Pb5Se4Te (R3m), on the lattice of Hg5Se4Te by r²SCANh+SOC → calculated minimum direct band gap 0.482 eV